DFT results

formula; symmetry; system; theory; result
In3P2Sb; C2221, No. 20; -; PBE+D3(BJ); calculated VBM–CBM gap 0.00 eV
AlGaIn2N4; Pm, No. 6; -2% uniaxial strain along [001]; HSE06@PBE; calculated direct band gap 1.669 eV